Simulation summary

Within DFT (r2SCAN), AlAs₂O₆ (P6₃) is found to have an enthalpy of formation of -1.86 eV/atom. Within DFT (r2SCAN), Mg₂TaN₃ (Cmcm) is found to have an ion-clamped dielectric constant (r²SCAN) of 5.63.